Calculated properties

With r²SCAN with HSE06 band edges + a hydrogenic model with r²SCAN's band mass, we obtain for interstitial sodium in Zn4SeS3 (space group P-43m) (ordered alloy, under the most favorable growth conditions for the defect, Δμ_Na = -1.11 eV relative to the elemental phase) (remark: a lower state may be missing; not checked against measurements) a formation energy at the VBM for charge state 0 of 2.66 eV.
Calculations on lead replacing aluminum in Ga3AlP4 (space group P-43m) (ordered phase of the alloy, optimal growth conditions for incorporation, chemical potentials of -0.04 eV (Pb) and -1.44 eV (Al) relative to their elemental references) with r²SCAN with HSE06 band edges (remark: not checked against measurements) yield a formation energy at the VBM for charge state +1 of 0.02 eV and a formation energy at the VBM for charge state -1 of 3.89 eV.
With HSE06, we obtain for sodium replacing indium in InAlP2 (space group P-4m2) (chemical potentials referenced to the elemental phases) (remark: not converged with the cell's size; not checked against measurements) a formation energy at the VBM for charge state +1 of 2.50 eV.
Calculations on nickel replacing zirconium in t-zirconia (under the most favourable growth conditions for the dopant, Δμ_Ni = -1.31 eV and Δμ_Zr = -8.96 eV relative to the elemental phases) with r²SCAN with HSE06 band edges (remark: not checked against measurements) yield a formation energy at the VBM for charge state +1 of 1.39 eV.
Calculations on lead replacing aluminum in In3AlAs4 (space group P-43m) (ordered phase of the alloy, optimal growth conditions for incorporation, chemical potentials of -0.17 eV (Pb) and -1.22 eV (Al) relative to their elemental references) with r²SCAN+rVV10 with HSE06 band edges (remark: not checked against measurements) yield a formation energy at the VBM for charge state +1 of -0.06 eV, a formation energy at the VBM for charge state -1 of 2.41 eV and a defect formation energy E^f for a mid-gap Fermi level of 0.46 eV.
With r²SCAN with HSE06 band edges + a hydrogenic model with r²SCAN's band mass, we obtain for La on Zn's site in MgZnO2 (space group Pmc21) (an ordered alloy, in the growth that favours it most, with chemical potentials relative to the elements of -4.26 eV for La and 0 eV for Zn) (remark: the host itself is unstable; the chemical potentials are unsure; not converged with the cell's size; not checked against measurements) a formation energy at the VBM for charge state 0 of 2.29 eV.
Calculations on interstitial gold in Bi3SbTe6 (space group R-3m) (ordered alloy, μ(Au) = 0 eV vs. the pure element) with r²SCAN+rVV10 with HSE06 band edges (remark: a lower state may be missing; the defect may not keep this charge in a larger cell; not checked against measurements) yield a formation energy at the VBM for charge state +2 of 0.82 eV.
Calculations on calcium replacing germanium in cristobalite-like germanium diselenide (space group I-42d) (under the most favourable growth conditions for the dopant, Δμ_Ca = -4.65 eV and Δμ_Ge = -0.9 eV relative to the elemental phases) with r²SCAN+rVV10 with HSE06 band edges (remark: not converged with the cell's size; not checked against measurements) yield a formation energy at the VBM for charge state 0 of 2.42 eV, a formation energy at the VBM for charge state -2 of 4.69 eV and a defect formation energy E^f for a mid-gap Fermi level of 2.32 eV.
Calculations on nickel replacing zinc in MgZnSe2 (space group P-4m2) (ordered phase of the alloy, optimal growth conditions for incorporation, chemical potentials of 0 eV (Ni) and -0.91 eV (Zn) relative to their elemental references) with r²SCAN+rVV10 with HSE06 band edges (remark: not checked against measurements) yield a formation energy at the VBM for charge state +1 of 0.20 eV, a formation energy at the VBM for charge state 0 of 0.62 eV, a formation energy at the VBM for charge state -1 of 2.91 eV, a formation energy at the VBM for charge state -2 of 6.76 eV and a defect formation energy E^f for a mid-gap Fermi level of 0.62 eV.
With r²SCAN with HSE06 band edges, we obtain for indium replacing magnesium in MgZn3Se4 (space group P-43m) (ordered phase of the alloy, optimal growth conditions for incorporation, chemical potentials of 0 eV (In) and -1.58 eV (Mg) relative to their elemental references) (remark: not checked against measurements) a formation energy at the VBM for charge state +1 of -1.49 eV, a formation energy at the VBM for charge state -1 of 4.18 eV and a defect formation energy E^f for a mid-gap Fermi level of -0.17 eV.
Calculations on rhodium replacing lead in rocksalt lead sulfide (under the most favourable growth conditions for the dopant, Δμ_Rh = -0.24 eV and Δμ_Pb = -0.41 eV relative to the elemental phases) with r²SCAN+rVV10 with HSE06 band edges (remark: not checked against measurements) yield a formation energy at the VBM for charge state +1 of 1.40 eV, a formation energy at the VBM for charge state 0 of 2.01 eV, a formation energy at the VBM for charge state -1 of 2.86 eV, a formation energy at the VBM for charge state -2 of 3.44 eV, a formation energy at the VBM for charge state -3 of 4.21 eV and a defect formation energy E^f for a mid-gap Fermi level of 1.80 eV.
Calculations on interstitial silver in C-type dysprosium oxide (at the chemical-potential limit giving the lowest formation energy, Δμ(Ag) = 0 eV (elemental reference)) with r²SCAN with HSE06 band edges (remark: a lower state may be missing; the guest's 4f shell is frozen; not checked against measurements) yield a formation energy at the VBM for charge state +2 of -0.62 eV, a formation energy at the VBM for charge state +1 of 0.44 eV and a defect formation energy E^f for a mid-gap Fermi level of 3.17 eV.